Simulation summary

When Ca2BiSbSe4F2 (Imma) is calculated with mBEEF (remark: doubtful: it includes the strain energy of another functional's geometry), the ΔE_mix vs. P4/nmm CaBiSe2F and P4/nmm CaSbSe2F is 3.253 meV per atom.